Crystal, Symmetry, System, Theory, Formation energy from the elements [eV per atom]
AcAu3Ge, I4mm, -, DFT-r2SCAN, -0.65
monoclinic Ta8N11F, Pm, no spin, DFT-r2SCAN, -1.36
tetragonal VLaO4, I4_1/amd, -, DFT-HSE06, -3.16
orthorhombic Li2GeTe3, Cmc2_1, -, r²SCAN+rVV10, -0.58